Simulation summary

Crystal & Space group & System & observed & Theory & Remark & Result \\
\hline
Fe$_2$Al$_3$Si & Fd$\bar{3}$m & - & - & SCAN & doubtful: it includes the strain energy of another functional's geometry & energy of formation -0.34 eV/atom \\
MgLa$_3$AlS$_7$ & P6$_3$ & Cl$_{\mathrm{S}}$ (site 3 of 3), 1 in 14 & - & HSE06 & doubtful & net spin moment of the cell 0.250 μB; largest spin moment on one atom 0.042 μB \\
Ru$_2$Cu$_3$Al$_{10}$ & P$\bar{1}$ & - & - & PBEsol & - & density of states within about 0.4 eV of the Fermi level 0.399 states/eV per atom \\
MoVSe$_2$Te$_2$ & P$\bar{6}$m2 & Ga$_{\mathrm{V}}$, 1 in 4 & - & MVS & doubtful & net spin moment of the cell 3.157 μB \\
Cu$_2$MoBr$_6$ & R$\bar{3}$ & sheet, 1 layer & - & r2SCAN+D3(BJ) & - & net moment 0.22 μB/atom \\
SrBi$_2$O$_4$ & R$\bar{3}$m & sheet, 2 layers & - & rev-vdW-DF2 & - & hole mass (harmonic mean over directions) 0.736 m_e \\
(11$\bar{2}$0)-oriented CsCaSbBr$_6$ surface & P312 & 3.7 Å film & - & HSE06 & - & computed smallest direct gap 2.988 eV \\
(010)-oriented scandium(III) telluride surface & P2$_1$/m & 4.1 Å film & - & HSE06 & - & mean distance to the nearest neighbour 2.767 Å; distance between the film's outermost nuclei 3.349 Å; shortest distance between two atoms 2.711 Å \\
Hf$_4$NbN$_4$ & I4/m & neutral N$_{\mathrm{i}}$, 36-atom cell, from the pure elements & - & r2SCAN & doubtful & defect formation energy -2.65 eV \\
alpha-lithium oxide & - & Al$_{\mathrm{Li}}$, 1 in 32 & undoped Li2O (Fm-3m): band gap 8.0 eV (single crystal) & r2SCAN+rVV10 & - & computed widest gap near the Fermi level 5.474 eV; computed gap between filled and empty levels 0.000 eV \\
(110)-oriented NbNiSn surface & F$\bar{4}$3m & 10.5 Å film & - & LDA & - & work function 4.60 eV \\
NiCu$_6$Al & P4/mmm & - & - & r2SCAN & - & lattice constant a 3.616 Å; lattice constant c 7.075 Å \\